Simulation summary

## α-gallium oxide, O vacancy, N_defect = 1e20 cm^-3, charge state +2, free-carrier scattering omitted
r2SCAN + T-matrix and Boltzmann transport results
remark: this method missed its lab check on dopants that give free carriers; the defect's scattering is probably a little low; the change in the bonds probably reaches beyond the atoms calculated; a lower structure may have been missed; this charge state may not be the stable one
lattice thermal conductivity at 300 K (perpendicular to c): 13.8 W/(m K)
lattice thermal conductivity at 300 K (along c): 14.4 W/(m K)